Simulation summary

* Na3Sc3Ag6AsP5 (P3): PBE ΔE_mix vs. P-62m NaScAg2As2 and P-62m NaScAg2P2 3.007 meV atom⁻¹